Calculated properties

gaseous NbO(OMe)⁻ (quartet, anion of: methoxooxoniobium) was studied in B2GP-PLYP-D3(BJ)//ωB97X-D3(BJ) (remark: the doublet is spin-contaminated, so the true gap may differ much; a ground state's spin is unsure), where its electronic energy of the S = 1/2 state relative to the S = 3/2 state equals 0.08 eV.
Al in place of one Si atom 0.5 Å below the Si-terminated tetragonal WSi2(112) surface was studied in BEEF-vdW on rescaled rev-vdW-DF2 geometries (remark: the same calculation in rev-vdW-DF2 missed its lab check on pure metals), where its substitution energy E_sub (Al on the Si site, elemental solid reference states) equals -0.02 eV and its ΔE_seg (this site minus the equivalent site at 4.4 Å depth) equals -0.20 eV.
Within PBEsol on HSE06 geometries, a calcium interstitial (Ca_i) in silicon (charge +1, spin 1/2, about C3v symmetry, nucleus: Si with 4 Si at 2.31 to 2.51 Å and 1 Ca at 2.55 Å, 2.55 Å from the atom with the most spin) (remark: probably depends on the cell's size; the isotropic part lacks core polarization) is found to have a ²⁹Si a_iso of -98.1 MHz and an axial spin-dipolar term b of the ²⁹Si A-tensor (A∥ = a_iso + 2b) of -1.27 MHz.
Ca3Pd2 [R-3] (r2SCAN structure) was studied in r2SCAN + Boltzmann transport with a constant mean free path (remark: this method missed its lab check; the bands' parts of the mean Hall coefficient nearly cancel, so unequal scattering could change even its sign), where its 295 K Hall concentration (unsigned, from the mean Hall coefficient) equals 15.6 ×10²² cm⁻³ and its Hall mobility per nm of mean free path at 295 K equals 0.128 cm²/(V s).